Q: What does HSE06@PBE give for ordered Si₀.₅Ge₀.₅O₂ (I4₁md, #109) (-1% uniaxial strain along [001])?
A: The computed electronic band gap is 5.14 eV.

Q: What does DFT-PBEsol give for W₂LiO₄ (Fd-3m, #227) (at 9 GPa)?
A: The computed electronic band gap is 0.00 eV.

Task: estimate the DFT-PBE result for VFeNiSi (I-4m2) (at 16 GPa).
Answer: a 3.999 Å, unit-cell parameter c 5.383 Å, density ρ 7.468 g cm⁻³, mean distance to the closest neighbouring atom 2.410 Å, d_min(V–first shell) 2.410 Å and longest V–neighbour distance in the first coordination sphere 2.828 Å

Task: estimate the MACE-MPA-0 (machine-learned potential) result for TaSi₅C₆ (Pm, #6).
Answer: lowest zone-centre optic mode frequency (negative when imaginary) 114.8 cm^-1